Simulation summary

Within PBE0-D3(BJ)//ωB97X-D3(BJ), the gas-phase dissociative ionization e⁻ + NbCl5(C2H4) → NbCl4(C2H4)⁺ + Cl + 2 e⁻ (remark: not checked against measurements) is found to have a thermodynamic threshold (T = 0 K) of 10.42 eV.